With DFT-r2SCAN, we obtain for Ca1 Ir1 Mg2 (Cmcm, no. 63) (+1% (001) biaxial strain) a distance from iridium to the furthest atom in its first coordination sphere of 3.082 Å and an out-of-plane strain ε⊥ for the (001) orientation of -0.798 %.